Calculated properties

rev-vdW-DF2 run on reaction Hf(CH3)2Cp2* + H* → Hf(CH3)Cp2* + CH4* on Hf/N-terminated HfN(100) (remark: further bonds break past the saddle) finished: d(Hf–C) at the transition state for the bond being cleaved = 3.40 angstrom, forming C-H bond distance at the TS = 1.73 angstrom, abs(ν_imag) at the TS, rigid slab = 1014 1/cm, net Bader charge on the adsorbate in the activated complex = -0.98 e, change in forward activation energy on including zero-point energy = -0.12 eV
rev-vdW-DF2 run on the reaction HfCp2* → Hf(Cp)* + (Cp)* on Si-terminated HfSi(210) (axes b < c < a) (remark: DFT didn't follow the whole path) finished: d(Hf–C) at the transition state for the bond being cleaved = 2.90 angstrom, abs(ν_imag) at the TS, rigid slab = 76 1/cm, net Bader charge on the adsorbate in the activated complex = 0.09 e, change in forward activation energy on including zero-point energy = -0.04 eV